Simulation summary

We ran vdW-DF-C09 on nickel-site copper in orthorhombic CaNi2O5 (calcium nickel oxide) (No. 59) (1 in 8) and found that its density of states within about 0.4 eV of the Fermi level is 0.522 states/eV per atom, its spin polarisation near the Fermi level is -14.16 %, its net spin moment of the cell is 5.347 μB and its largest spin moment on one atom is 0.620 μB.
We ran HSE06 on neutral antisite copper on the nickel sublattice in orthorhombic Co-Ni-Cu-Al compound Co2NiCuAl4 (No. 38) (32-atom cell) and found that its density of states within about 0.4 eV of the Fermi level is 0.292 states/eV per atom.
When tetragonal Ta-V-Pt compound TaVPt6 (No. 123) is calculated with mTASK, the density of states within about 0.4 eV of the Fermi level is 0.506 states/eV per atom, the spin polarisation near the Fermi level is 65.80 % and the largest spin moment on one atom is 2.383 μB.
When cubic Ta-Ir compound Ta3Ir (No. 223) is calculated with OFR2, the density of states within about 0.4 eV of the Fermi level is 0.537 states/eV per atom.